Calculated properties

According to r2SCAN, the Zr_Y–O_i pair in cubic Y2O3 [#206] (q = +1, 6-fold coordinated Y site, host Y–O bond lengths 2.25–2.33 Å) has a Bader charge of one O atom 1.1 Å from the defect center of -0.74 e, a Bader charge of one O atom 1.5 Å from the defect center of -0.77 e, a Bader charge of one O atom 2.2 Å from the defect center of -1.43 e, an average Bader charge of 2 O atoms 2.3 Å from the defect center of -1.44 e, a Bader charge of one Y atom 2.9 Å from the defect center of 2.22 e and a Bader charge of one O atom 2.9 Å from the defect center of -1.43 e.

According to r2SCAN, an O atom (bonded to 2 In and 1 Ga; 3.76 Å from the defect) at an O vacancy (charge 0; the missing O was bonded to 2 In and 2 Ga; nearest metals Ga at 1.5 Å, In at 1.8 Å, In at 2.2 Å, Ga at 2.5 Å and Ga at 3.7 Å) in non-crystalline In-Ga oxide of metal composition In:Ga = 1:2 (remark: such values missed their lab check; a learned potential made the glass) has a C_Q(¹⁷O) of 5.95 MHz and an asymmetry parameter η of the electric field gradient tensor of 0.26.

According to HSE06, an N vacancy with added H and F near the interface of Al2O3 on GaN(0001) (interface 1 (Al2O3 on Ga-polar GaN(0001)), 1.5 Å into the GaN) (remark: one site in one model; the defect moves or rebonds away from this site; includes a wider rearrangement of the stack; not checked against measurements) has a passivation energy relative to free H and F atoms (positive for binding), charge state +1 unchanged of 5.73 eV and a binding energy (positive if bound) relative to a free H atom and a free F atom (Fermi level at the CBM of GaN) of 6.48 eV.

According to r2SCAN+rVV10, Au_3/1T-PtSe2 (monolayer) (lowest-energy non-flat-lying structure) has a shortest Au-Au internuclear distance in the cluster of 2.55 angstrom, a shortest adsorbate–Se(surface) distance of 2.44 angstrom, a Q_Bader of the cluster of 0.00 e, a sum of the Hirshfeld spin moments of the cluster atoms of 0.0 Bohr magnetons and a cluster–substrate binding energy excluding the relaxation of the detached cluster (positive = bound) of 2.95 eV.

According to r2SCAN, an O atom (bonded to 1 In and 3 Zn; 2.99 Å from the defect) at interstitial H (charge -1; as a hydroxyl; nearest metals Zn at 2.6 Å, Zn at 2.6 Å, In at 2.7 Å, In at 2.7 Å and Zn at 3.0 Å) in non-crystalline In-Zn oxide of metal composition In:Zn = 1:1 (remark: not checked against measurements; a learned potential made the glass; it may ionize in a larger cell; metals trap two of the electrons, and in HSE06 such forms are almost never as stable as charge +1; includes a lasting rearrangement of the glass; without the cell's charged background, about 0.2 eV higher per unit of positive charge; with the core hole its sign may differ) has an initial-state ΔBE(O 1s) vs. the O mean in the defect-free film of 0.21 eV and a change in the atom's initial-state O 1s binding energy on introducing the defect of -0.20 eV.

According to PBEsol on r2SCAN+rVV10 geometries, Sr-site-substituted SrHfO3 in the perovskite structure (1 Zn per 8 f.u.) (zero stress, Pm, pseudocubic a ≤ b ≤ c) (remark: not checked against measurements) has an average BEC of Hf along a of 5.78 e, an average Hf Born charge Z* parallel to b of 5.57 e, a mean Born effective charge Z*_cc of Hf of 5.65 e, an average BEC of O along a of -2.75 e, an average O Born charge Z* parallel to b of -2.67 e and a mean Born effective charge Z*_cc of O of -2.70 e.

At the PW6B95-D3(BJ)//ωB97X-D3(BJ) level, an intermediate of the gas-phase reaction Hf(N(CH3)2)3Cp + Si(NH2)4 → Hf(N(CH3)2)2(NH2)Cp + Si(NH2)3(N(CH3)2) (singlet, with both the old and the new bonds; second reactant: a molecular model of an amino group; surface modeled: silicon nitride) (remark: not checked against measurements) shows a relative enthalpy at 298 K (vs. separated reactants) of -57.5 kJ mol⁻¹.

At the LC-ωPBE-D3(BJ)/SMD//B3LYP-D4 with no outer waters level, the aqueous conversion of [Pb(C2H3O2)(OH)(H2O)] (roughly seesaw, singlet, ligand bound by 2 carboxyl O) to [Pb(C2H3O2)(OH)(H2O)2] (square pyramidal, singlet, ligand bound by 2 carboxyl O) (balanced by liquid water; ligand, in any protonation state: acetate) (remark: not checked against measurements) shows a standard Gibbs energy difference (products − reactants) at 25 °C of 11.7 kJ mol⁻¹.

According to transition-state theory on RPBE//r2SCAN+rVV10, the reaction N-TiCl3* + N2H4 → N-TiCl2(NHNH2)* + HCl (co-reactant's ligand exchange; following N-H* + TiCl4 → N-TiCl3* + HCl; the grafted Ti is bonded to one N and two NH of the surface) on NH-terminated TiN(111) with NH at every N site of the next layer (0.93 nm² supercell) (remark: r2SCAN+rVV10 missed its lab check on barriers) has a log10(k/s⁻¹) from the adsorbed state at 400 °C of 3.5.

At the ωB97X-D3(BJ) level, the gas-phase formation of SiH2F2 and AlH2F from SiHF3 and AlH3 via ligand exchange shows a ΔS‡(298 K, 1 bar) relative to separated reactants on the singlet surface of -143.8 J/(mol K) and a zero-point vibrational energy contribution to the enthalpy of activation from separated reactants along the singlet path of 13.4 kJ mol⁻¹.

According to ωB97M-V//ωB97X-D3(BJ), the reactant complex of the gas-phase oxidative addition MoHCp(CO)2 + CH3OH → MoH2(CH3O)Cp(CO)2 (singlet) (remark: not checked against measurements) has a relative enthalpy at 298 K (vs. separated reactants) of -94.8 kJ mol⁻¹.

At the PBEsol on r2SCAN+rVV10 geometries level, perovskite SrTiO3:Ba,Zr (1 Ba_Sr + 1 Zr_Ti per 8 f.u.) (one quasi-random cell, stress-free, space group R3, pseudocubic axes a ≤ b ≤ c) (remark: not checked against measurements) shows an average BEC of Sr along a of 2.56 e, an average Sr Born charge Z* parallel to b of 2.56 e, a mean Born effective charge Z*_cc of Sr of 2.56 e, an average BEC of Ba along a of 2.72 e, an average Ba Born charge Z* parallel to b of 2.72 e and a mean Born effective charge Z*_cc of Ba of 2.72 e.